Simulation summary

r2SCAN+U predicts that lithium hexafluoromanganate(IV) (Li$_{2}$MnF$_{6}$) in P4$_{2}$/mnm (remark: the magnetic order is undecided) has a magnetization M of 0.33 Bohr magnetons per atom.